Computed values

formula, case, functional, remark, result
"hydroxylated α-Al2O3(0001), with 15.3 bridging OH per nm²", "In atom (bonded to 3 C, and to O of the surface) of intact adsorbed InMe3, coverage 0.73 per nm²", r2SCAN+rVV10, -, "shortest In-C bond distance 2.19 Å; maximum In–C bond length 2.20 Å; r(In_ads–O_surf) 2.33 Å; height along the surface normal, measured from the adsorbate-free slab's topmost heavy atom 2.4 Å"
clean AlN(10-10), "In atom (bonded to 3 C, and to 2 N and Al of the surface) of intact adsorbed InMe3, adsorbed at an areal density of 1.08/nm²", r2SCAN+rVV10, "partly dissociated, with a bond stretched by over 18%; at best metastable, as a reacted form is lower", "shortest In-C bond distance 2.15 Å; maximum In–C bond length 2.56 Å; r(In_ads–N_surf) 2.33 Å; r(In_ads–Al_surf) 2.65 Å; height along the surface normal, measured from the adsorbate-free slab's topmost heavy atom 1.6 Å"
hydroxyl-covered wurtzite-type ZnO(0001) bearing 5.6 bridge-bonded OH groups per square nanometer, "In atom (in C2H6In; bonded to 2 C, and to 2 O of the surface) of the adsorbed product of the step O-H* + InMe3 → O-InMe2* + CH4, adsorbed at an areal density of 0.92/nm²", r2SCAN+rVV10, the slab has an unscreened polarization field; the product may have lower forms, "shortest In-C bond distance 2.16 Å; maximum In–C bond length 2.17 Å; shortest In(adsorbate)–O(surface) bond length 2.12 Å; longest In–O bond length to the surface 2.18 Å; height along the surface normal, measured from the adsorbate-free slab's topmost heavy atom 1.6 Å"